First-principles data

zirconium nitride bromide (ZrNBr), 2D slab, biaxially strained in plane by -2%; HSE06; valence band maximum below the vacuum level 6.8 eV
B2PN, sheet, -1.5% biaxial strain in its plane; PBEsol; valence band maximum below the vacuum level 4.6 eV